Simulation summary

We ran r2SCAN+rVV10 on Li₁₅Mg₉Pd₁₁AgSn₁₂ [P3m1, #156] and found that its average volume per atom is 16.6 A^3/atom.
We ran r²SCAN on NaLi3Ag2Sb2 [P-4m2] and found that its heat of formation is -0.47 eV atom⁻¹.
We ran r²SCAN on YTiRuO₆ [P2₁/m, #11] and found that its shear modulus μ is 62 GPa and its Young's modulus E is 161 GPa.
When Sc₄SiB₄S(101̄3) [P6̄m2, #187] is calculated with r²SCAN, the surface energy per unit area is 1.55 J m⁻².